| compound | case | method | remark | result |
|---|---|---|---|---|
| bare (110)-oriented molybdenum surface | Br atom (in Br4Ti; bonded to Ti, and to 3 Mo of the surface; one of 2 alike) of reacted TiBr4 (split into Br2Ti (on Mo) and 2 × Br (on Mo)), 0.89 nm⁻² coverage | PBEsol ΔSCF on r2SCAN+rVV10 geometries | its lab check passed, but had no case like this; other products may be lower | core-level Br 3d5/2 binding energy (from the Fermi level, calibrated to one measured line) 69.90 eV |
| hydroxylated monoclinic ZrO₂(1̄11) surface (4.5 bridging OH/nm²) | Br atom (in Br3Zr; bonded to Zr) of the adsorbed product of the step O-H* + ZrBr4 → O-ZrBr3* + HBr, 0.75 nm⁻² coverage | r2SCAN ΔSCF on r2SCAN+rVV10 geometries | its lab check passed, but had no case like this; the product may have lower forms | core-level Br 3d5/2 binding energy (from the vacuum level of the adsorbate-free surface, calibrated to one measured line) 73.37 eV |
| bare (100)-oriented copper surface | Br atom (bonded to 4 Cu of the surface) of reacted HBr (split into Br (on Cu) and H (on Cu)), 0.99 nm⁻² coverage | PBEsol ΔSCF on r2SCAN+rVV10 geometries | other products may be lower | core-level Br 3d5/2 binding energy (from the Fermi level, calibrated to one measured line) 69.20 eV |
| hydroxylated α-Al2O3(1-102), with 4.1 terminal OH and 4.1 bridging OH per nm² | Br atom (bonded to Al of the surface; accepting an H bond from O) of reacted HBr (split into Br (on Al) and H (on O)), coverage 0.82 per nm² | PBEsol ΔSCF on r2SCAN+rVV10 geometries | its lab check passed, but had no case like this; other products may be lower | core-level Br 3d5/2 binding energy (from the vacuum level of the adsorbate-free surface, calibrated to one measured line) 73.73 eV |